r²SCAN run on orthorhombic K2AgNbO4 in #38 finished: calculated band gap = 2.57 eV
r2SCAN+rVV10, from the Fermi surface run on Ca2PdH5 in I4mm finished: mean plasma frequency = 3.10 eV
r2SCAN+rVV10 run on GaOBr in Pca21 finished: formation energy = -1.59 eV/atom
r²SCAN run on orthorhombic MoB2 in #59 finished: magnetic moment = 0.00 μB/atom
r2SCAN+rVV10 run on tetragonal Ba2SrBr6 in #139 finished: volume = 36.0 Å³/atom
r2SCAN, of the electrons alone run on 2H-LiTaS2 finished: refractive index = 3.299
PBEsol with the coupling to phonons run on cubic V6OsPd in #200 finished: Sommerfeld coefficient γ = 15.19 mJ/(mol K²)
r2SCAN+rVV10 run on orthorhombic NaScF3 in #63 finished: density = 3.25 g/cm³, cohesive energy = 4.98 eV/atom
HSE run on Na2SnO2 in P21/c finished: calculated least direct gap = 2.47 eV
r²SCAN run on hexagonal Ba9NiCu2Si15 in #189 finished: volume = 25.0 Å³/atom
HSE06+D3 run on monoclinic HgHCO3 in #12 finished: formation energy = -1.05 eV/atom
r²SCAN run on rhombohedral Li2CaMgCl6 in #146 finished: magnetic moment = 0.00 μB/atom
r2SCAN+rVV10 run on hexagonal LiBaP in #187 finished: density = 3.87 g/cm³, energy above competing phases = 38 meV/atom, cohesive energy = 3.54 eV/atom
r2SCAN+rVV10 run on tetragonal Be10P2Se7 in #119 finished: density = 3.86 g/cm³, energy above competing phases = 4 meV/atom, cohesive energy = 4.19 eV/atom
r²SCAN run on tetragonal Mg5CuHg3 in #107 finished: formation energy = -0.15 eV/atom
r2SCAN+rVV10 run on rhombohedral KNbN2 in #166 finished: volume = 13.6 Å³/atom
r2SCAN+rVV10 run on orthorhombic ordered AcBr2.5Cl0.5 in #38 finished: magnetic moment = 0.00 μB/atom
HSE run on half-Heusler TaPtGa finished: formation energy = -0.75 eV/atom
HSE run on rhombohedral KScO2 in #166 finished: calculated band gap = 5.37 eV
r²SCAN run on tetragonal ThGe2N4 in #82 finished: density = 7.30 g/cm³, energy above competing phases = 58 meV/atom, cohesive energy = 5.36 eV/atom
r²SCAN run on hexagonal La3CuSnS7 in #173 finished: density = 4.69 g/cm³, energy above competing phases = 177 meV/atom, cohesive energy = 4.92 eV/atom, states at Fermi level = 0.33 per eV per atom [experiment: density 4.922 g/cm³ (hexagonal, calculated from X-ray cell)]
r2SCAN+rVV10 run on hexagonal InNbS2 in #187 finished: density = 5.53 g/cm³, energy above competing phases = -34 meV/atom, cohesive energy = 4.95 eV/atom, states at Fermi level = 0.35 per eV per atom
r²SCAN run on tetragonal CaOsSi in #129 finished: formation energy = -0.54 eV/atom
r²SCAN run on monoclinic Pb2(C2O4)Br2 in #12 finished: density = 6.13 g/cm³, energy above competing phases = 50 meV/atom, cohesive energy = 4.72 eV/atom